First-principles data

adsorbate-free Ru(0001), C atom (bonded to H and 2 C, and to Ru of the surface) of intact adsorbed hexafluoroacetylacetone (enol), coverage = 0.99/nm2; RPBE ΔSCF on r2SCAN+rVV10 geometries (remark: not checked against measurements); core-level C 1s binding-energy shift (relative to C bonded to H and 2 C in gaseous Hhfac, after adding the adsorbate-free surface's work function) -2.35 eV
adsorbate-free Ir(111), C atom (bonded to O and 2 C, and to Ir of the surface; C-O 1.41 Å, C-C 1.44 to 1.50 Å, C-surface Ir 2.17 Å) of intact adsorbed acetylacetone (enol), coverage = 0.98/nm2; r2SCAN ΔSCF on r2SCAN+rVV10 geometries (remark: not checked against measurements); core-level C 1s binding-energy shift (relative to C bonded to O and 2 C in gaseous Hacac, 1.31, 1.38 and 1.49 Å from its heavy neighbours, after adding the adsorbate-free surface's work function) -1.53 eV; initial-state part of the C 1s shift (relative to C bonded to O and 2 C in gaseous Hacac, 1.31, 1.38 and 1.49 Å from its heavy neighbours, after adding the adsorbate-free surface's work function) 1.48 eV; final-state (screening) part of the C 1s shift (relative to C bonded to O and 2 C in gaseous Hacac, 1.31, 1.38 and 1.49 Å from its heavy neighbours, after adding the adsorbate-free surface's work function) -3.01 eV
bare amorphous InGaZnO4, C atom (bonded to 3 H and N; one of 8 alike) of intact adsorbed Hf(NMe2)4, coverage 0.86 per nm²; r2SCAN ΔSCF on r2SCAN+rVV10 geometries (remark: not checked against measurements; one small patch, and a learned potential made the glass; partly dissociated, with a bond stretched by over 18%); core-level C 1s binding-energy shift (relative to C bonded to 3 H and N in gaseous Hf(NMe2)4) 0.52 eV; initial-state part of the C 1s shift (relative to C bonded to 3 H and N in gaseous Hf(NMe2)4) 1.42 eV; final-state (screening) part of the C 1s shift (relative to C bonded to 3 H and N in gaseous Hf(NMe2)4) -0.90 eV
bare GaN(10-10), C atom (bonded to 2 H, O and C) of intact adsorbed EtOH, coverage 1.01 per nm²; PBEsol ΔSCF on r2SCAN+rVV10 geometries (remark: not checked against measurements; at best metastable, as a reacted form is lower); core-level C 1s binding-energy shift (relative to C bonded to 2 H, O and C in gaseous EtOH) -0.80 eV
alpha-Al2O3 in R-3c, C on O's site next to interstitial H, charge +1, atom: C with 1 H at 1.08 Å, 1 O at 1.71 Å and 4 Al at 1.99 to 2.22 Å, part of the defect; PBEsol ΔSCF on r2SCAN geometries (remark: such values missed their lab check; less sure, as charge may have moved towards the hole); core-level C 1s binding-energy shift (relative to C on Al's site at charge +1) -6.56 eV
clean m-ZrO2(-111), C atom (bonded to 2 H and 2 C; one of 2 alike) of intact adsorbed Ru(EtCp)2, coverage = 0.75/nm2; r2SCAN ΔSCF on r2SCAN+rVV10 geometries (remark: not checked against measurements); core-level C 1s binding-energy shift (relative to C bonded to 2 H and 2 C in gaseous Ru(EtCp)2) 0.05 eV; initial-state part of the C 1s shift (relative to C bonded to 2 H and 2 C in gaseous Ru(EtCp)2) 0.84 eV; final-state (screening) part of the C 1s shift (relative to C bonded to 2 H and 2 C in gaseous Ru(EtCp)2) -0.79 eV
a-SiO2 with OH coverage of 4.1 nm⁻², C atom (in C2F3O2; bonded to 3 F and C) of the adsorbed product of the step OH* + CF3COOH → O2CCF3* + H2O, coverage = 0.69/nm2; HSE06 ΔSCF on r2SCAN+rVV10 geometries (remark: not checked against measurements; one small patch, and a learned potential made the glass; the surface is metastable, as it has a lower form; the product may have lower forms); core-level C 1s binding-energy shift (relative to C bonded to 3 F and C in gaseous CF3COOH) -0.63 eV
bare TiN(100), C atom (in C2H6N; bonded to 3 H and N; one of 2 alike) of the adsorbed product of the step SiMe3(NMe2) → SiMe3* + NMe2*, coverage 0.86 per nm²; PBEsol ΔSCF on r2SCAN+rVV10 geometries (remark: not checked against measurements; the product may have lower forms; the hole is probably overscreened in this small cell); core-level C 1s binding-energy shift (relative to C bonded to 3 H and N in gaseous SiMe3(NMe2), after adding the adsorbate-free surface's work function) -2.15 eV